Task: estimate the ωB97X-D3(BJ) result for an intermediate of the gas-phase silylation Ir(Me-amd)(CO)2 + Si2H6 → Ir(SiH3)(CO)2 + SiH3N(C(CH3)(NCH3))(CH3) (singlet, whose only reacting bonds are the old Ir-N and the new Ir-Si; Me-amd: N,N'-dimethylacetamidinate).
Answer: interatomic distance R(Ir-N) for the bond cleaved during the reaction 2.10 Å, Mayer bond index of the Ir-N bond that the reaction cleaves 0.84, length of the Si-Si bond cleaved in the reaction 3.15 Å, Mayer BO for the Si-Si bond that undergoes cleavage 0.13, separation of the iridium and silicon atoms between which the reaction forms a bond 2.37 Å and Mayer bond order for the iridium–silicon bond established in the course of the reaction 0.87

Task: estimate the RPBE//r²SCAN+rVV10 result for the reaction Ga(NH3)* + NH3(g) → Ga(NH3)2* at a top Ga atom (originally bonded to 5 F) on amorphous GaF3 (1.39 nm² cell) (remark: not checked against measurements; one site of one small amorphous model).
Answer: energy change on ligand uptake -0.90 eV

Q: What does r²SCAN-D4/SMD//B3LYP-D4 give for the aqueous cleavage of the Si-O bond of Si(C(CH3)3)(OH)2-OSiH3 (a cluster model of a low-k film or a silane's monolayer) by water (3 further explicit waters, in pure water, associative path) (remark: this method missed its lab check; the change with temperature is unreliable)?
A: The per-bond log10 TST rate (rate in s⁻¹) in water alone at T = 80 °C is -4.3 and the per-bond log10 TST rate (rate in s⁻¹) in water alone at T = 160 °C is -3.0.

Task: estimate the rev-vdW-DF2 result for the elementary step Nb(CH3)3Cl2* → Nb(CH3)3Cl* + Cl* on the Si-terminated (10-12) surface of NbSi2 at a preadsorbed Si coverage of 13.7 nm⁻² (1.53 nm² cell) (remark: this method missed its lab check on clean surfaces' barriers; the layer has a lower arrangement that the search missed; the barrier may be too high, as the path starts above the reactants' lowest state).
Answer: transition-state energy referenced to the vapor-phase reactant -0.10 eV and TS energy shift, covered minus clean surface, gas-referenced 1.36 eV

Task: estimate the r²SCAN ΔSCF on HSE06 geometries result for a Ge atom (bonded to 1 H at 1.66 Å and 4 Ge at 2.43 to 2.78 Å; bonded to the added H; 6.8 Å into the Ge from the interface) at interstitial H (charge -1; 7.8 Å into the Ge from the interface) in a stack of GeO2/Ge(001) interface (remark: atoms' shifts narrowly missed their lab check; one small model of the interface).
Answer: Ge 2p CLS vs. the average BE inside defect-free Ge -0.48 eV

Task: estimate the LAK on r²SCAN geometries result for an In atom (neighbours O at 2.12, 2.15, 2.16, 2.18 and 2.23 Å; nearest metal Zn at 3.01 Å; 4.53 Å from the defect) at an O vacancy holding one H (charge 0; as H on metal; the missing O was bonded to 1 In and 2 Zn; nearest metals Zn at 1.6 Å, In at 2.1 Å, Zn at 2.3 Å, In at 2.9 Å and Zn at 3.4 Å) in a-In-Zn-O (cation ratio In:Zn = 1:1) (remark: not checked against measurements; a learned potential made the glass; the isotropic part lacks core polarization; this form is never the stable one in HSE06).
Answer: Fermi contact term for ¹¹⁵In 71.1 MHz, ¹¹⁵In hyperfine coupling tensor principal component (smallest in magnitude) 65.7 MHz, intermediate-magnitude principal value of the ¹¹⁵In hyperfine tensor 66.2 MHz and principal ¹¹⁵In hyperfine coupling constant of greatest magnitude 81.4 MHz

Task: estimate the RPBE + transition-state theory with a kT/h prefactor result for a near-interface O dangling bond back-bonded to two Hf for amorphous HfO2 on monolayer MoS2 (1.4 Å into the amorphous HfO2 from interface 2, total charge 0, reaction: O-H + H′2 → O-H′ + HH′) (remark: one path at one site in one model; not checked against measurements).
Answer: order of magnitude, log10(k/s⁻¹), of the forward rate with zero-point vibrational energy correction at 125 °C -1.7, order of magnitude, log10(k/s⁻¹), of the forward rate with zero-point vibrational energy correction at 400 °C 4.5, base-10 logarithm of the reverse rate constant (s⁻¹) including zero-point energy at 125 °C -2.4 and base-10 logarithm of the reverse rate constant (s⁻¹) including zero-point energy at 400 °C 4.1

Q: What does HSE06 give for an N atom (bonded to 1 H at 1.02 Å and 2 Si at 1.75 to 1.81 Å; 2.7 Å from the defect's centre; 2.2 Å into the amorphous Si3N4 from the interface at the N face (000-1) of Al0.25Ga0.75N) at an N vacancy (charge 0; spin moment 1 μB; 3.7 Å into the amorphous Si3N4 from the interface at the N face (000-1) of Al0.25Ga0.75N) in a stack of Si3N4 on polar Al0.25Ga0.75N surfaces (remark: one small model of the interface; the carrier is trapped on other atoms nearby)?
A: The N IAO charge (ground state) is -0.96 e.

Q: What does PBEsol on r²SCAN+rVV10 geometries give for a wurtzite-structured AlN(0001) thin film with ruthenium (0001) top and bottom electrodes shorted together (8 cation planes thick, hcp Ru strained to fit the film, abrupt single-domain model, with 1 N added for each outermost cation at its top interface, polarized away from the top interface) (remark: not checked against measurements; sensitive to the k-mesh in the reference capacitor)?
A: The top-interface CBO shift from the stoichiometric-interface value is 0.24 eV.

Task: estimate the LAK on r²SCAN geometries result for an O atom (bonded to 1 In and 2 Ga; 3.06 Å from the defect) at interstitial H (charge -1; as H on metal; nearest metals Ga at 1.5 Å, Ga at 2.6 Å, Ga at 2.8 Å, Ga at 3.4 Å and Zn at 3.4 Å) in amorphous 1:2:1 indium-gallium-zinc oxide (remark: such values missed their lab check; a learned potential made the glass; usually not the lowest form at this charge; includes a lasting rearrangement of the glass).
Answer: electric quadrupole coupling constant C_Q of the O-17 nucleus 4.70 MHz

Task: estimate the r²SCAN result for a Si vacancy with added 2 H near the interface of pseudomorphic Si0.75Ge0.25 on Si(001) (3.4 Å into the Si from interface 1) (remark: one site in one model; shallow levels aren't counted).
Answer: stable defect charge at EF − EV = 0, with EV that of Si0.75Ge0.25 0.00 e and stable charge q at the Si0.75Ge0.25 conduction-band edge Fermi level position -1 e

Q: What does rev-vdW-DF2 give for the reaction Ni(tmeda)(C2H5)Cl* → Ni(tmeda)(C2H4)Cl* + H* on Ni(111) (tmeda: tetramethylethylenediamine) (remark: this method puts whole depositions too far uphill)?
A: The reaction energy with each species adsorbed separately is -0.43 eV.